With DFT-HSE06, we obtain for an Si2=N• dangling bond near the Si3N4/polar GaN interfaces (2.7 Å into the amorphous Si3N4 from interface 1, the Ga face, (0001), of GaN against Si3N4, total charge +1, reaction: N-H + H on an anion → bare N + H2) (remark: one path at one site in one model; the H2 is bound to the site; the path dips below its start; not checked against measurements) an energy of the initial state relative to the neutral dangling bond alone, H2 in the gas and a hole at the valence edge of GaN of -3.06 eV.

Calculations on an N dangling bond (backed by three Ga) near the interface of SiO2 on the polar faces of GaN (0.9 Å into the GaN from interface 2, the N face, (000-1), of GaN against SiO2, total charge +1, reaction: N-H + H on an anion → bare N + H2) with HISS (remark: one path at one site in one model; the reactants have a lower arrangement; not checked against measurements) yield an energy of the initial state relative to the neutral dangling bond alone, H2 in the gas and a hole at the valence edge of GaN of -5.57 eV.